Within PBEsol, Rb2Ni3S4 (No. 69) (uniaxial strain ∥ [010]: -0.75%) is found to have a lowest optical phonon at the zone centre (negative if imaginary) of 69.38 cm⁻¹.
Within PET-OMat-S (machine-learned potential), alpha-MoB2 is found to have a lowest optical phonon at the zone centre (negative if imaginary) of 290.8 cm⁻¹.
Within LDA, nitratine (NaNO3) (No. 167) (pressure: 4 GPa) is found to have a lowest optical phonon at the zone centre (negative if imaginary) of -41.53 cm⁻¹.
Experiment gives unstrained KNbO3 (Amm2) an electronic permittivity of 4.69 and a refractive index of 2.21 (single crystal). rhombohedral perovskite KNbO3 (+1% strain along the [11-20] axis, no transverse cell relaxation) was studied in PBE, where its lowest optical phonon at the zone centre (negative if imaginary) equals 165.9 cm⁻¹, its mean electronic relative permittivity equals 5.046 and its long-wavelength refractive index (mean over directions) equals 2.246.